Computed values

Calculations on a nanosheet of Ge₂PtSe₂Te₂ in C2/m (2 ML) with HSE06+D3 yield a theoretical band gap of 0.96 eV.
With vdW-DF-C09, we obtain for La₂AuP₂O(110) surface in C2/m (8.0 Å thick film) a theoretical smallest direct gap of 0.581 eV.
Calculations on the (0001) surface of CrRh2 in P63/mmc (6.4 Å film) with PET-OMat-S (machine-learned potential) yield a surface energy of 1.58 J/m².
With SOGGA, we obtain for Ti₂Nb₂CN₃(110) surface in P4/mmm (10.8 Å thick film) (remark: doubtful: it includes the strain energy of another functional's geometry) a surface energy of 1.59 J/m².
With rev-vdW-DF2, we obtain for Zr incorporated on the La sublattice (ZrLa) (next to 4 Al and 4 Mg) in MgLa₃Al₂ in P3̄m1 (substituted fraction x = 1/18) (remark: doubtful: it includes the strain energy of another functional's geometry) a substitution energy of 0.55 eV.
Calculations on Pt₂Cu(001) surface in Cmcm (7.7 Å thick film) with rMS-RPBEl (remark: doubtful: it includes the strain energy of another functional's geometry) yield a surface energy of 2.02 J/m².
With r2SCAN, we obtain for Ba₄CaAg in P4/mmm a lattice constant a of 4.182 Å, a lattice constant c of 17.44 Å, a density of 3.795 g/cm³, a mean distance to the nearest neighbour of 3.856 Å and a shortest distance between two atoms of 3.529 Å.
Calculations on KTlSe₃ in Cmc2₁ with HSE06 yield a lattice constant a of 7.616 Å, a lattice constant b of 10.69 Å, a lattice constant c of 7.654 Å, a density of 5.120 g/cm³, a mean distance to the nearest neighbour of 2.736 Å and a shortest distance between two atoms of 2.377 Å.
Calculations on RuFeIr₄(110) surface in Pmmm (6.5 Å thick film) with r2SCAN yield a density of states within about 0.2 eV of the Fermi level of 1.024 states/eV per atom, a spin polarisation near the Fermi level of 0.83 % and a largest spin moment on one atom of 3.099 μB.
Calculations on a neutral Tl monovacancy (VTl) in TlSnCl₃ (thallium tin trichloride) in R3̄ (30-atom supercell, referenced to the pure elements) with r2SCAN+rVV10 yield a formation energy of 2.15 eV.
With PBEsol, we obtain for Mn substituting for Cr in CrCo7 in Fm-3m (1 in 4) (remark: doubtful) a density of states within about 0.4 eV of the Fermi level of 1.372 states/eV per atom, a spin polarisation near the Fermi level of -28.98 %, a net spin moment of the cell of 34.3 μB and a largest spin moment on one atom of 2.622 μB.
Calculations on Cs₂KNa₃I₆ in Cm with SOGGA yield an electron effective mass of 0.31 electron masses.